decomposition of adsorbed MoO2Br2 to adsorbed MoOBr2 and adsorbed O on silicon-terminated tetragonal MoSi2(112) with 16.9 extra silicon atoms preadsorbed per square nanometer, 1.24 nm² cell by rev-vdW-DF2 (remark: the layer has a lower arrangement that the search missed; the barrier may be too high, as the path starts above the reactants' lowest state; the surface itself rearranges; counts from the reactant's rearranged layer; the top may be too high, as its layer is in a higher form than the reactant's) => Mo-O separation at the saddle point for the dissociating bond 2.68 Å, imaginary frequency of the transition state (magnitude, rigid slab) 34 cm-1, net QTAIM charge on the adsorbate in the transition state -1.80 e, change in forward activation energy on including zero-point energy -0.02 eV